Calculated properties

1. Tl2Au2UTe4 (C2/m): r²SCAN+rVV10 formation enthalpy -0.5 eV/atom